Calculated properties

With r2SCAN+D3(BJ), we obtain for monoclinic Re₂MoS₃Se₂Te (space group Cm, no. 8) an avg. distance from Mo to its 6 NNs of 2.476 Å and an avg. distance from Re to its 6 NNs of 2.497 Å.

Calculations on trigonal LuZrSbO₆ (space group P312, no. 149) with SevenNet-0 (machine-learned potential) yield an average volume per atom of 13.2 Å^3/atom.

Calculations on monoclinic TlK₂InCl₄ (space group P2/m, no. 10) with PET-OMAD-S (machine-learned potential) yield an E_f of -1.42 eV/atom.

Calculations on trigonal SrSn₂Se₃ (space group P3̄m1, no. 164) with PBEsol yield a C33 of 77.78 GPa, a C44 of 44.92 GPa, an isotropic Poisson ratio (VRH) of 0.267, a speed of sound (longitudinal, polycrystalline) of 4.025 km/s, a polycrystalline shear wave velocity of 2.271 km/s and an elastic Debye temperature θD of 248.1 K.